HSE06-D3(BJ)//r2SCAN+rVV10 gives the etch step (*Si)(*SiH)2Si(OH) + H2O(g) → (*Si)(*SiH)Si(OH)2 + *SiH2 (H2O breaking the Si-Si chain bond) on Si(110) with a single hydrogen atom chemisorbed on each first-layer silicon atom (in-plane cell area of 1.25 nm²) (remark: its k-points omit Γ, so the gap may be too wide) a calculated gap of the thin slab with its surface states (before the step) of 2.51 eV, a highest occupied level of the slab (before the step, relative to vacuum) of -5.63 eV, a lowest unoccupied level of the slab (before the step, relative to vacuum) of -3.12 eV, a calculated gap of the thin slab with its surface states (at the transition state) of 2.47 eV and a calculated gap of the thin slab with its surface states (with the products adsorbed) of 2.48 eV.
HSE06-D3(BJ)//r2SCAN+rVV10 predicts that the etch step (*O)2Si(CH3)2 + HF(g) + HF(g) → (*O)2SiF(CH3) + CH4(g) + HF(g) (HF replacing CH3, with a second HF as the proton's relay) on a-SiO2 surface at a coverage of 4.1 Si-CH3 nm⁻² (Si center, neighbors before reaction O (1.64 Å), O (1.65 Å), C (1.84 Å) and C (1.85 Å), scission of the 1.85 Å bond, 1.45 nm² cell) (remark: may include the release of crowding strain; one patch of a glass that a learned potential made; one site of one small amorphous model) has a calculated gap of the thin slab with its surface states (after the step, with any gaseous product gone) of 7.45 eV, a highest occupied level of the slab (after the step, with any gaseous product gone, relative to vacuum) of -8.58 eV and a lowest unoccupied level of the slab (after the step, with any gaseous product gone, relative to vacuum) of -1.13 eV.
r2SCAN+rVV10 predicts that the etch step (*N)2(*NH)SiBr + H2O(g) → (*N)2SiBr(OH)···*NH2 (H2O adding across the Si-N back bond (to *NH)) on β-Si3N4(0001) with surface group densities of 6.0 nm⁻² for NH2 and 6.0 nm⁻² for NH (in-plane cell area of 1.50 nm²) has a calculated gap of the thin slab with its surface states (before the step) of 3.93 eV and a calculated gap of the thin slab with its surface states (at the transition state) of 3.85 eV.
HSE06-D3(BJ)//r2SCAN+rVV10 predicts that the etch step (*Ge)2(*GeH)Si(OH) + HF(g) + H2O(g) → (*Ge)2(*GeH)SiF + H2O(g) + H2O(g) (HF replacing OH, with H2O as the proton's relay) on Si0.5Ge0.5(100) surface with OH on the Si atom and H on the Ge atom of every dimer, on alternating sides of the dimer row (central Si with r(Si–O) = 1.66 Å and r(Si–Ge) = 2.39, 2.39, 2.46 Å before reaction, scissile bond 1.66 Å, A_cell = 1.22 nm²) (remark: its k-points omit Γ, so the gap may be too wide; one random arrangement of the alloy; the saddle covers only part of the step) has a calculated gap of the thin slab with its surface states (at the transition state) of 1.83 eV.